Simulation summary

hexagonal ordered BaCuP0.5Sb0.5 [P-6m2] by DFT (PBE) => density of states within about 0.2 eV of the Fermi level 0.212 states/eV per atom
orthorhombic AlWTi [Fmm2] by DFT (PBEsol) => density of states within about 0.2 eV of the Fermi level 0.819 states/eV per atom
tetragonal gallium antimonide [P4/mmm] by DFT-LDA => density of states within about 0.2 eV of the Fermi level 0.462 states/eV per atom
tetragonal AlAuMn6C2 [P4/mmm], keeping the Mn6CuAlC2 lattice by DFT (PBE) => density of states within about 0.2 eV of the Fermi level 0.628 states/eV per atom, spin polarisation near the Fermi level -11.03 %, largest spin moment on one atom 2.864 μB
hexagonal MoZrN2 [P-6m2] by DFT (PBEsol) => density of states within about 0.2 eV of the Fermi level 0.532 states/eV per atom
Hg4Sb [R-3m] by PBE+D3(BJ) => density of states within about 0.2 eV of the Fermi level 0.372 states/eV per atom
monoclinic NbGaSe4 [P2/m], under biaxial strain of +1.6% in the (100) plane by PBE+D3(BJ) => density of states within about 0.2 eV of the Fermi level 0.356 states/eV per atom, energy relative to the unstrained cell 3.144 meV/atom, mean in-plane stress, positive in tension 1.453 GPa
orthorhombic ordered PtGe0.5Si0.5 [Pmn2_1], uniaxial strain ∥ [010]: +1.5% by revTPSS => density of states within about 0.2 eV of the Fermi level 0.233 states/eV per atom
L10 NiCu [P4/mmm] by DFT (PBEsol) (remark: doubtful) => density of states within about 0.2 eV of the Fermi level 1.145 states/eV per atom
orthorhombic ordered In0.75Al0.25Sb0.75As0.25 [Pmmm], uniaxial strain ∥ [100]: -0.8% by DFT (PBE) => density of states within about 0.2 eV of the Fermi level 0.492 states/eV per atom, energy relative to the unstrained cell 0.306 meV/atom, uniaxial stress, positive in tension -0.440 GPa
KCu4Se3 [P4/mmm] by revPBE => density of states within about 0.2 eV of the Fermi level 0.443 states/eV per atom
body-centered cubic platinum by DFT (PBEsol) => density of states within about 0.2 eV of the Fermi level 0.968 states/eV per atom, energy relative to the fcc structure 121.4 meV/atom